HSE06+BSE run on α-magnesium sulfate finished: binding energy E_b of the lowest-energy direct exciton = 1.263 eV, refractive index n at 589 nm with electron-hole interaction = 1.659; vs expt.: refractive index 1.56 (orthorhombic, at 589 nm, single value)
G0W0+BSE run on Ba2AlTaO6 [Fm-3m] finished: binding energy E_b of the lowest-energy direct exciton = 0.964 eV, refractive index n at 589 nm with electron-hole interaction = 2.104
HSE06+BSE run on BeO [F-43m] finished: binding energy E_b of the lowest-energy direct exciton = 0.735 eV, excitation energy of the lowest-lying bright excitonic state = 8.690 eV, refractive index n at 589 nm with electron-hole interaction = 1.781; vs expt.: BeO (bromellite (wurtzite type), P63mc): refractive index 1.719 (at 589 nm); BeO (wurtzite, P63mc): exciton binding energy 175 meV, or 0.175 eV
HSE06+BSE run on ZrBaAs₂O₈ [C2/m], keeping the BaTiAs₂O₈ lattice finished: binding energy E_b of the lowest-energy direct exciton = 0.991 eV, excitation energy of the lowest-lying bright excitonic state = 5.046 eV, refractive index n at 589 nm with electron-hole interaction = 1.885
G0W0+BSE run on BaNbSbO6 [Cm] finished: binding energy E_b of the lowest-energy direct exciton = 1.333 eV, excitation energy of the lowest-lying bright excitonic state = 3.820 eV, refractive index n at 589 nm with electron-hole interaction = 1.984
HSE06+BSE run on WMoGa₂O₈F₂ [P4̄m2] finished: binding energy E_b of the lowest-energy direct exciton = 1.701 eV, refractive index n at 589 nm with electron-hole interaction = 1.900
HSE06+BSE run on Na2PdH6 [Fm-3m], +3% uniaxial strain along [001] finished: binding energy E_b of the lowest-energy direct exciton = 0.784 eV, excitation energy of the lowest-lying bright excitonic state = 4.168 eV, refractive index n at 589 nm with electron-hole interaction = 2.183
G0W0+BSE run on In₂Si₄O₁₁ [P1̄] finished: binding energy E_b of the lowest-energy direct exciton = 1.410 eV, excitation energy of the lowest-lying bright excitonic state = 3.564 eV, refractive index n at 589 nm with electron-hole interaction = 1.622